First-principles data

Formula & Symmetry & Functional & Result \\
\hline
AlC4N2H4Br3 & C2/c & r2SCAN+rVV10 & RMS atomic displacement (Al, a axis, 298 K) 0.131 Å; Al rms displacement from equilibrium along b, ⟨u_b²⟩^(1/2), at 298 K 0.143 Å; r.m.s. amplitude of thermal vibration of Al along the c-axis at T = 298 K 0.136 Å; RMS atomic displacement (C, a axis, 298 K) 0.176 Å; C rms displacement from equilibrium along b, ⟨u_b²⟩^(1/2), at 298 K 0.174 Å; r.m.s. amplitude of thermal vibration of C along the c-axis at T = 298 K 0.158 Å \\
PdCrSbO6 & #102 & r2SCAN+U & r.m.s. amplitude of thermal vibration of O along the c-axis at T = 298 K 0.059 Å; u_rms,⊥c(O, 298 K) 0.082 Å \\